Simulation summary

AgZnVO4 [P4122] by PBE+U -> total magnetic moment per atom 0.0 μB/atom
NbO4V [P-42_1m, No. 113], -2.4% biaxial strain in the (110) plane, other dimensions held by PBEsol -> total magnetic moment per atom 0.3 μB/atom
Y2Co2O3S3 [P-4m2] by PBE -> total magnetic moment per atom 0.1 μB/atom
Ag3As4Eu4In [P-6m2, No. 187], at 1.5 GPa by RPBE -> total magnetic moment per atom 2.4 μB/atom
TiZnZr2 [R-3m, No. 166], on the lattice of TiZr2Al by PBE -> total magnetic moment per atom 0.0 μB/atom
LaNi8Zn3 [I4_1/amd, No. 141] by PBE -> total magnetic moment per atom 0.0 μB/atom
GaMnNi2 [I4/mmm, No. 139], +1.5% uniaxial strain along [100] by PBEsol -> total magnetic moment per atom 1.0 μB/atom; vs measured: unstrained GaMnNi2 (Fm-3m): saturation moment per atom = 1.05 μB
CuFeP [P-62m, No. 189] by PBE -> total magnetic moment per atom 0.6 μB/atom
MoNi2Sn [Fm-3m] by LDA (VWN) -> total magnetic moment per atom 0.2 μB/atom
SSeV [P-3m1, No. 164] by r²SCAN+rVV10 -> total magnetic moment per atom 0.3 μB/atom
MnPS3, two-dimensional structure by rSCAN (remark: not the ground state) -> total magnetic moment per atom 1.0 μB/atom
CaCu5-type LaNi5, at 4 GPa by r2SCAN (remark: doubtful) -> total magnetic moment per atom 0.3 μB/atom
B8Cr6NbRu6 [P6/m, No. 175] by PBE -> total magnetic moment per atom 0.0 μB/atom
Co3Fe4 [R-3m, No. 166] by PBE -> total magnetic moment per atom 2.2 μB/atom
O6Rb2VW [P4/mmm, No. 123] by PBE+U -> total magnetic moment per atom 0.0 μB/atom
MnTe2Zn [R3m, No. 160], on the lattice of CoZnTe2 by r²SCAN+rVV10 -> total magnetic moment per atom 1.2 μB/atom